diffusion of the interstitial O along the Σ5 (310)[001] symmetric tilt grain boundary in CsCl-type RuAl was studied in RPBE (remark: not checked against measurements), where its ΔE_seg (reference: same defect in bulk RuAl, negative = segregation favored) equals -1.74 eV.